Simulation summary

a Σ3(111) grain boundary in Cu with C in hole 2 and C in hole 3 and its roomy atom taken out and its tight atom taken out, in a 2-fold cell / r2SCAN (relaxing) / average segregation energy per defect: -0.777 eV / γGB: -1.10 J m⁻² / GB excess volume: 4.04 angstrom / area-specific resistance (ASR): 2.293 fΩ m²
Cu Σ11(113) GB (4× supercell) with S substituted at its most open site / DFT-r2SCAN / average segregation energy per defect: -0.237 eV / GB excess volume: 0.514 angstrom / area-specific resistance (ASR): 0.4075 fΩ m²